DFT results

GeSb2Se2Te2, P substituting for Te (3-fold site) in a sheet, 1 in 8 by DFT-HSE06 (remark: doubtful) => net spin moment of the cell 1 μB
SnSi2CGe2 [P3m1], (11-20) surface, 7.5 Å film by DFT (LDA) => mean distance to the nearest neighbour 2.150 Å, distance between the film's outermost nuclei 6.801 Å, shortest distance between two atoms 1.765 Å
BaCoMnO5Sr [Pmmm] by PET-OMat-S (machine-learned potential) => volume 13.8 Å³ per atom
Be2GaTi3 [P-3m1], (10-10) surface, 3.7 Å film by DFT-PBEsol => mean distance to the nearest neighbour 2.397 Å, distance between the film's outermost nuclei 2.434 Å, shortest distance between two atoms 2.347 Å
Ni-Sn compound Ni3Sn [P6_3/mmc] by DFT-PBEsol => lattice constant a 5.232 Å, lattice constant c 4.195 Å, density 9.846 g/cm³, mean distance to the nearest neighbour 2.532 Å, shortest distance between two atoms 2.504 Å [measured: a = 5.296 Å (LT, Mg3Cd type, XRD)]
PdNiSi2 [Pmn21], Co substituting for Pd, 1 in 8 by DFT-r2SCAN => substitution energy -0.15 eV
alpha-OSn [P4/nmm], substitutional N impurity at the O site (N(O)), N doping level: 5% by DFT-r2SCAN => density of states within about 0.4 eV of the Fermi level 0.076 states/eV per atom
HfZrS4 (hafnium zirconium sulfide) [C2/m], 2D sheet, 1 ML by PET-OMAD-S+D3(BJ) (machine-learned potential) => cleavage energy 0.67 J/m²
FeB-type BTi, neutral H at an interstitial site (H(i)), 32-atom host supercell by DFT-r2SCAN => largest shift of a host atom 0.044 Å
AlAs2Ga10InP10 [P1] by DFT-r2SCAN => formation energy -0.34 eV per atom
InGa3Se4 (indium gallium selenide) [Cm] by PBE+D3(BJ) => mean electron effective mass 0.09 electron masses
HfZr2MoB8 (hafnium zirconium molybdenum boride) [Pmmm] by optB88-vdW => density of states within about 0.4 eV of the Fermi level 0.246 states/eV per atom
wurtzite AlP, neutral antisite P on the Al sublattice (P(Al)), 36-atom host supercell by r²SCAN0 (remark: doubtful) => calculated widest gap near the Fermi level 1.828 eV [measured: undoped AlP (phase not stated): band gap 2.45 eV (approximate)]
MoSeTe3W [Pm], 2D sheet, 1 ML by rev-vdW-DF2 (remark: doubtful) => electron affinity 4.09 eV
wurtzite AlN [P63mc], neutral Al interstitial, 36-atom cell by r²SCAN+D3(BJ) (remark: doubtful) => net spin moment of the cell 1 μB
MgZnSn2O6 (magnesium zinc tin oxide) [R3], neutral Sn vacancy defect (Vac(Sn)) (site 1 of 2), 40-atom host supercell by DFT-PBEsol => mean outward shift of the defect site's first shell of neighbours 0.205 Å, largest shift of a host atom 0.281 Å
IrPdGe [P4/nmm], neutral Ge vacancy, 24-atom cell by DFT-r2SCAN => density of states within about 0.4 eV of the Fermi level 0.723 states/eV per atom
C5Ge2Si5 [Cm] by optB88-vdW (remark: doubtful: it includes the strain energy of another functional's geometry) => formation energy 0.56 eV per atom
Al4GaPSb4(11-20) surface [R3m], thickness t = 8.5 Å by DFT-r2SCAN (remark: doubtful: it includes the strain energy of another functional's geometry) => surface energy 0.59 J/m²
CuAl3 [Pm-3m], (111) surface, 11.2 Å film by DFT-PBEsol => density of states within about 0.2 eV of the Fermi level 0.379 states/eV per atom
ZrTiN2 (zirconium titanium nitride) [R-3m] by DFT-PBEsol => volume 10.6 Å³ per atom
TaNbB2 [Amm2], (010) surface, 9.8 Å film by DFT (LDA) => work function 4.05 eV
TiNbSi2 (titanium niobium silicide) [Immm], (010) surface plane, thickness t = 8.9 Å by DFT-PBEsol => mean distance to the nearest neighbour 2.569 Å, distance between the film's outermost nuclei 6.693 Å, shortest distance between two atoms 2.548 Å
LiBeAs (lithium beryllium arsenide) [P4/nmm], (100) surface plane, thickness t = 14.9 Å by SCAN => calculated band gap 1.55 eV
Ru-Pt compound Ru5Pt [P-6m2], neutral Ru vacancy defect (Vac(Ru)) (site 2 of 3), +1.5% biaxial strain in the (0001) plane, 24-atom supercell by DFT-PBE => density of states within about 0.4 eV of the Fermi level 1.114 states/eV per atom
InGa4N5 (indium gallium nitride) [I-4], neutral N vacancy defect (Vac(N)) (next to 4 Ga), 30-atom host supercell, chemical potentials taken from the elemental phases by DFT-r2SCAN => formation energy 4.16 eV
Cl6Cs2Ge [Fm-3m], neutral Cs interstitial (Cs(i)), 36-atom host supercell by optB86b-vdW => calculated widest gap near the Fermi level 2.597 eV, calculated gap between filled and empty levels 0.000 eV
kieserite-type MgH2SeO5 [C2/c], Ga substituting for Mg, 1 in 4 by DFT-PBEsol => lattice constant a 6.871 Å, lattice constant b 8.220 Å, lattice constant c 7.638 Å, mean distance from the doped site to its 6 nearest neighbours 2.035 Å, change in volume per atom 0.188 %
Co3Si2 (cobalt silicide) [P-6m2], (11-20) surface plane, thickness t = 7.5 Å by r²SCAN+rVV10 => net magnetic moment 0.57 μB per atom
KGaF4 (potassium gallium fluoride) [I-4m2], (100) surface plane, thickness t = 14.9 Å by DFT-HSE06 (remark: doubtful: the result may owe much to the strain of another method's geometry) => calculated band gap 7.05 eV
Cd2SSe(100) surface [Pmn2_1], thickness t = 4.2 Å by DFT (LDA) => surface energy 0.40 J/m²
YScN2 (yttrium scandium nitride) [P4/mmm], (110) surface plane, thickness t = 4.7 Å by DFT-HSE06 => calculated smallest direct gap 1.465 eV